Relaxed structures from a DFT study of cleavage through a sheet of Co on Mo sites in the (001) plane of MoSi2 (I4/mmm); C11b structure, 2.44 Co per nm² or 1 per 4 primitive cells of the plane, neutral cell, cut between atomic planes 1.33 Å apart, with Si outermost on both sides

They can include metastable forms, forms that only their symmetry keeps from distorting, and reference structures, such as a clean host or a free molecule. Many lattices were held, and may come from another functional. Learned potentials proposed many of the starting structures, and made any amorphous part.

A slab (1 Co, 11 Mo and 24 Si atoms, net moment 1 μB), relaxed in r2SCAN with the first 12 atoms held:
36
Lattice="6.4041 0 0 0 6.4041 0 0 0 22.9" pbc="T T F"
Si 1.602 1.601 10.159
Si 4.804 1.601 10.159
Si 1.602 4.803 10.159
Si 4.804 4.803 10.159
Mo 0.001 0 11.446
Mo 3.203 0 11.446
Mo 0.001 3.202 11.446
Mo 3.203 3.202 11.446
Si 1.602 1.601 12.734
Si 4.804 1.601 12.734
Si 1.602 4.803 12.734
Si 4.804 4.803 12.734
Si 3.205 0.002 6.363
Si 6.403 0.002 6.363
Si 3.205 3.2 6.363
Si 6.403 3.2 6.363
Mo 1.602 1.601 7.57
Mo 4.804 1.601 7.572
Mo 1.602 4.803 7.568
Mo 4.804 4.803 7.57
Si 0.002 3.203 8.849
Si 3.203 3.203 8.849
Si 0.002 6.403 8.849
Si 3.203 6.403 8.849
Si 0.037 3.238 14.057
Si 3.167 3.238 14.057
Si 0.037 6.368 14.057
Si 3.167 6.368 14.057
Co 4.804 1.601 14.989
Mo 1.602 1.601 15.337
Mo 1.602 4.803 15.346
Mo 4.804 4.803 15.337
Si 3.461 0.258 16.569
Si 6.147 0.258 16.569
Si 3.461 2.944 16.569
Si 6.147 2.944 16.569

A slab (1 Co, 11 Mo and 24 Si atoms), relaxed in r2SCAN with the first 12 atoms held:
36
Lattice="6.4041 0 0 0 6.4041 0 0 0 22.9" pbc="T T F"
Si 1.602 1.601 10.159
Si 4.804 1.601 10.159
Si 1.602 4.803 10.159
Si 4.804 4.803 10.159
Mo 0.001 0 11.446
Mo 3.203 0 11.446
Mo 0.001 3.202 11.446
Mo 3.203 3.202 11.446
Si 1.602 1.601 12.734
Si 4.804 1.601 12.734
Si 1.602 4.803 12.734
Si 4.804 4.803 12.734
Si 3.206 0.002 6.365
Si 6.403 0.002 6.365
Si 3.206 3.199 6.365
Si 6.403 3.199 6.365
Mo 1.602 1.601 7.566
Mo 4.804 1.601 7.571
Mo 1.602 4.803 7.563
Mo 4.804 4.803 7.566
Si 0.003 3.203 8.852
Si 3.202 3.203 8.852
Si 0.003 6.402 8.852
Si 3.202 6.402 8.852
Si 0.02 3.22 14.06
Si 3.185 3.22 14.06
Si 0.02 6.385 14.06
Si 3.185 6.385 14.06
Co 4.804 1.601 14.966
Mo 1.602 4.803 15.321
Mo 1.602 1.601 15.352
Mo 4.804 4.803 15.352
Si 3.5 0.296 16.569
Si 6.109 0.296 16.569
Si 3.5 2.905 16.569
Si 6.109 2.905 16.569

A periodic cell of the crystal with a sheet of the guest (CoMo11Si24), relaxed in r2SCAN with its height free:
{"group": "C2/m", "cell": {"a": 9.057, "b": 9.057, "c": 11.882, "beta": 100.99}, "sites": [["Co", "2d", 0, 0.5, 0.5], ["Mo", "2c", 0, 0, 0.5], ["Mo", "4f", 0.25, 0.25, 0.5], ["Mo", "4i", 0.1658, 0.5, 0.1676], ["Mo", "4i", 0.1681, 0, 0.1681], ["Mo", "8j", 0.083, 0.2511, 0.8322], ["Si", "4i", 0.0556, 0, 0.7222], ["Si", "4i", 0.0558, 0.5, 0.723], ["Si", "4i", 0.1105, 0, 0.9425], ["Si", "4i", 0.111, 0.5, 0.9433], ["Si", "4i", 0.2196, 0.5, 0.392], ["Si", "4i", 0.2265, 0, 0.3921], ["Si", "8j", 0.027, 0.2535, 0.608], ["Si", "8j", 0.1392, 0.2497, 0.057], ["Si", "8j", 0.1947, 0.25, 0.2788]]}

A periodic cell of the crystal with a sheet of the guest (CoMo11Si24, net moment 1.5 μB), relaxed in r2SCAN with its height free:
{"group": "C2/m", "cell": {"a": 9.057, "b": 9.057, "c": 11.888, "beta": 100.98}, "sites": [["Co", "2d", 0, 0.5, 0.5], ["Mo", "2c", 0, 0, 0.5], ["Mo", "4f", 0.25, 0.25, 0.5], ["Mo", "4i", 0.1659, 0.5, 0.1674], ["Mo", "4i", 0.1679, 0, 0.1679], ["Mo", "8j", 0.083, 0.2509, 0.8324], ["Si", "4i", 0.0556, 0, 0.7226], ["Si", "4i", 0.056, 0.5, 0.7237], ["Si", "4i", 0.1105, 0, 0.9426], ["Si", "4i", 0.111, 0.5, 0.9433], ["Si", "4i", 0.2202, 0.5, 0.3915], ["Si", "4i", 0.2257, 0, 0.3916], ["Si", "8j", 0.0271, 0.2528, 0.6084], ["Si", "8j", 0.1392, 0.2497, 0.0569], ["Si", "8j", 0.1946, 0.25, 0.2783]]}
